Calculated properties

HF/H<sub>3</sub>O⁺-mediated cleavage of the Mo–N bond in aqueous solution (oxidised molybdenum nitride surface modelled as a MoO<sub>2</sub>(OH)-NHMoO<sub>2</sub>OH cluster), 3 additional explicit water molecules, 1 M preassociated etchant, incoming ligand binds to the metal first by ωB97M-V/SMD//B3LYP-D4 (remark: this method missed its lab check; includes the metal's uptake of water; the metal may hold too few waters; forms with a further bridge, which can be much lower, were left out) → ΔE<sub>elec</sub> of the reactant complex vs. separated reactants -102.1 kJ/mol, electronic energy ΔE of transition state 1 (hydrogen transfer and Mo–F bond formation) referenced to the free reactants -68.3 kJ/mol, electronic energy, with respect to the isolated reactants, of the intermediate with the bond unbroken and a new group other than H2O bound to the metal centre -144.2 kJ/mol, electronic energy of the molybdenum–nitrogen bond cleavage transition state (TS2) referenced to the infinitely separated reactants -104.6 kJ/mol, electronic energy ΔE of the product complex referenced to the free reactants -199.3 kJ/mol